Computed values

A neutral W-on-Mo antisite (site 2 of 2) in TaWMo2S8 (Pm) (24-atom cell) was studied in r2SCAN+D3(BJ), where its mean outward NN displacement Δr around the defect equals -0.003 Å and its max. displacement of host atoms equals 0.006 Å.
The neutral point defect Zn_Mg (site 4 of 4) in CdMg4O8Zn3 (P3m1, trigonal) (calculated in a cell of 48 atoms) was studied in r²SCAN, where its mean outward NN displacement Δr around the defect equals 0.010 Å and its max. displacement of host atoms equals 0.018 Å.